FeSi-type OsSi (P213) was studied in r2SCAN, where its mean longitudinal polar phonon equals 50 meV.

Within r2SCAN+rVV10 and r2SCAN, KZnAs (P-6m2) is found to have a mean longitudinal polar phonon of 23 meV.

Hg2SO4 (mercury(I) sulfate) (P2/c) was studied in r2SCAN+rVV10 and r2SCAN, where its mean longitudinal polar phonon equals 31 meV.

BiMgBa2Sb (Cmc21) was studied in r2SCAN+rVV10 and r2SCAN, where its mean longitudinal polar phonon equals 17 meV.

Within r2SCAN, PbFCl-type NdSF is found to have a mean longitudinal polar phonon of 43 meV.

Within r2SCAN, AlGaZnSe4 (I-4) is found to have a mean longitudinal polar phonon of 32 meV.

Within r2SCAN+rVV10 and r2SCAN, GaInBa2S5 (Cmc21) is found to have a mean longitudinal polar phonon of 28 meV.

Within r2SCAN, BeMgSi2As4 (I-4) is found to have a mean longitudinal polar phonon of 49 meV.